Simulation summary

Compound	Space group	Case	Functional	Remark	Result
Ca2ThS4	Cmmm, #65	-	HSE06	-	theoretical minimum direct energy gap 3.606 eV
Cd2AsBr	I-42d, #122	-	r2SCAN+D3(BJ)	doubtful: it includes the strain energy of another functional's geometry	E_form -0.5 eV/atom
SnZrSiGeO7	P1, #1	-	r²SCAN	without LO-TO splitting	highest optical phonon frequency at Γ 956 1/cm
SrMg3Pd2	P6/mmm, #191	-	PET-OMat-S (machine-learned potential)	without LO-TO splitting	highest optical phonon frequency at Γ 337 1/cm
HfFeIrIn	F-43m, #216	-	r²SCAN	-	lattice parameter a 6.343 angstrom; crystallographic density D_x 14.09 g/cm^3; mean nearest-neighbour distance 2.746 angstrom
MgZn5S3Se3	P3m1, #156	-1.2% biaxial strain in the (0001) plane	HSE06	-	theoretical band gap 2.8 eV
MgAuZn2Se4	I-42m, #121	-	PET-OMAD-S (machine-learned potential)	-	V/N 24 A^3/atom
CdHg2ZnTeS3	Amm2, #38	+6.75% shear strain between [010] and [001]	r²SCAN	-	mean nearest-neighbour distance 2.485 angstrom; shortest bond length from S to its first coordination sphere 2.323 angstrom; first-shell S bond distance (max.) 2.617 angstrom